Simulation summary

| Formula | Space group | Theory | Lowest zone-center optical phonon frequency (negative if imaginary) [cm^-1] |
|---|---|---|---|
| Cd9InSb2 | #164 | r2SCAN | -35.11 |